2H-WSe2 (P63/mmc), +2.4% biaxial strain in the (0001) plane | GFN1-xTB (tight binding) | lowest optical phonon frequency at Γ (imaginary shown as negative): 20.85 cm^-1
GeSi5C6 (P3m1) | LDA | electron band mass: 0.47 m0
La3Co2 (R-3) | PET-OMat-S (machine-learned potential) | average volume per atom: 24.8 Å³/atom
Ni4GeSi3 (Pm), -1% uniaxial strain along [010] | PBEsol | length of lattice vector a: 5.160 Å | b-axis lattice constant: 3.360 Å | lattice parameter c: 5.590 Å | density: 6.712 g/cc | mean distance to the closest neighbouring atom: 2.277 Å | minimum first-shell coordination distance d_min of Ge: 2.322 Å
rock-salt CsF (Fm-3m), +3% biaxial strain in the (001) plane | HSE06@PBE | computed smallest valence-to-conduction band gap at the same k-point: 7.553 eV
BaPbZr2O6 (Pmm2) | SevenNet-l3i5 (machine-learned potential) (remark: without LO-TO splitting) | highest phonon wavenumber at q = 0 (without LO–TO splitting): 671 cm^-1
SiC (Pmm2), +1.2% biaxial strain in the (010) plane | SevenNet-0 (machine-learned potential) | elastic strain energy: 2.384 meV/atom | half-trace of the in-plane stress tensor (compression negative): 2.949 GPa
PbGa2O4 (Cc), +1.5% biaxial strain in the (001) plane | PBE (remark: doubtful) | electron band mass: 0.83 m0
ordered Ge0.75Si0.25 (R3m) | SevenNet-0 (machine-learned potential) (remark: without LO-TO splitting) | highest phonon wavenumber at q = 0 (without LO–TO splitting): 317 cm^-1
PtNiGeSi (Pm) | PET-OMat-S (machine-learned potential) | GH: 57.23 GPa | modulus of elasticity (Hill average): 152.0 GPa
CaGa2Al2 (C2/m) | SevenNet-l3i5 (machine-learned potential) | GH: 12.05 GPa | modulus of elasticity (Hill average): 33.70 GPa
AgLi2CuS2 (P-6m2) | r2SCAN (remark: doubtful: it includes the strain energy of another functional's geometry) | ΔHf: -0.66 eV/atom
AuInSbCl (R3m), at 1.5 GPa | r2SCAN | computed bandgap: 0.00 eV
Fe2Pt2Ni (I4mm), on the lattice of Fe2Co2Ni | revTPSS | magnetic moment per atom: 1.01 Bohr magnetons per atom
ordered Mg0.25Zn0.75O (P3m1), +2% biaxial strain in the (0001) plane | rigid-ion Morse (force field) | average volume per atom: 11.8 Å³/atom
RbKAg2 (Fm-3m), at 2 GPa | AM05 | density of electronic states g(E) within roughly 0.2 eV on either side of the Fermi level: 0.145 states/eV per atom